Simulation summary

| Crystal | Space group | System | Theory | Result |
|---|---|---|---|---|
| Ir₄Ni₅ | I4/mmm | v_Ir⁰ defect, supercell of 27 atoms | DFT (PBEsol) | electronic density of states near the Fermi level (within about 0.4 eV) 1.524 states/eV per atom |
| Sc5In2AlN8 | C222 | neutral Sc vacancy (site 4 of 4), 48-atom cell | r²SCAN+rVV10 | calculated largest E_g near the Fermi energy 1.780 eV; calculated E_LUMO − E_HOMO 0.000 eV |